{"compound": "a shorted capacitor of tetragonal (P4mm) PbTiO3 (001) between RuO2-ended SrRuO3(001) electrodes", "system": "25 cation planes thick, ending in PbO, cubic perovskite SrRuO3 strained to fit the film, abrupt single-domain model, at the interface that the polarization points toward", "method": "r2SCAN+rVV10", "remark": "not checked against measurements", "areal density of contacts from the film's O to the electrode's Ru [per nm²]": 6.6, "shortest length of contacts from the film's O to the electrode's Ru [Å]": 2.12, "mean length of contacts from the film's O to the electrode's Ru [Å]": 2.12, "areal density of contacts from the film's Pb to the electrode's O [per nm²]": 26.6, "shortest length of contacts from the film's Pb to the electrode's O [Å]": 2.53, "mean length of contacts from the film's Pb to the electrode's O [Å]": 2.53}